crystal, space group, case, functional, remark, result
RbTlCuAuI₄, C2, +1% uniaxial strain along [100], HSE12s, without LO-TO splitting, highest optical phonon frequency at Γ 239 cm^-1
AuPd₂Sn₂Sb, R3̄m, -, rMS-RPBEl, doubtful, average DOS within approximately ±0.2 eV of the Fermi level 0.431 states/eV per atom
Sr₆Te₄SSe, C2/m, -, r2SCAN meta-GGA, -, atomic volume 34.8 Å³ per atom
Nb3Ir5, Amm2, -, MACE-MPA-0 (machine-learned potential), -, bulk modulus 301 GPa